cubic K2 N6 Ni1 O12 Pb1 in Fm-3; HSE06; calculated bandgap 3.2 eV
orthorhombic Bi3 La2 Rh4 in Cmce; r2SCAN; optical absorption per unit volume of a small spherical particle in water between 400 and 700 nm 14 μm²/μm³; optical absorption per unit volume of a small spherical particle in water between 700 and 1350 nm 5.2 μm²/μm³
MoRu in C2/m; r2SCAN; resistivity–mean free path product along the worst axis 12.3 ×10⁻¹⁶ Ω m²
orthorhombic Ge2 Sb2 Sr5 in Cmce; r2SCAN+rVV10; calculated minimum direct band gap 0.30 eV; bandgap calculated with spin–orbit coupling (SOC) 0.17 eV
AgCuS6 in C2/m; r2SCAN+rVV10 (remark: metallic, and in good metals electrons carry most of the heat); Pugh's ratio B/G 2.05; speed of longitudinal sound waves 3.37 km/s; shear wave velocity 1.83 km/s; Debye velocity 2.04 km/s; characteristic Debye temperature Θ 221 K; minimum lattice thermal conductivity 0.52 W/(m·K)
orthorhombic As2 Ni1 Ti1 in Pnma; r2SCAN; Vzz(Ti) 1.07 ×10²¹ V/m²; EFG asymmetry (Ti) 0.15; absolute value of eQV_zz/h at the titanium nucleus 6.40 MHz; highest Ti NQR frequency 1.37 MHz; Vzz(Ni) -2.50 ×10²¹ V/m²; EFG asymmetry (Ni) 0.83
AuSn6Se3S2 in C2/m; r2SCAN+rVV10; Vzz(S) -0.20 ×10²¹ V/m²; EFG asymmetry (S) 0.40; absolute value of eQV_zz/h at the sulfur nucleus 0.332 MHz; highest S NQR frequency 0.171 MHz
monoclinic Ag1 Ba3 O9 Ta2 in C2/m; r2SCAN; Néel temperature TN 18 K; T_ord (mean field) 26 K; asymptotic Curie temperature -35 K; energy width of the spin-wave spectrum 16 meV